First-principles data

Ca-Pd-Pt compound Ca8Pd5Pt (space group I-4) by r2SCAN => Vzz(Pt) -6.17 ×10²¹ V/m², asymmetry parameter of the electric field gradient at Pt 0.00